Computed values

At the PET-OMat-S+D3(BJ) (machine-learned potential) level, Cd2SSe (P3m1) (+0.5% (0001) biaxial strain) shows an atomic volume of 27.1 Å^3/atom.
According to PBE, CoPt2Ni2Si4 (P3m1) (uniaxial strain ε = -1% along [0001]) has a DOS near E_F (about ±0.2 eV) of 0.490 states/eV per atom, a strain energy per atom of 0.650 meV per atom and a tension-positive uniaxial stress of -1.233 GPa.
According to EAM (force field), PdAuAg2 (Pmm2) (remark: without LO-TO splitting) has an ω_max(Γ) of 190 cm⁻¹.
According to PBE+U, Eu2Ni3Al5 (Ibam) has a net magnetization of 0.00 μB per atom.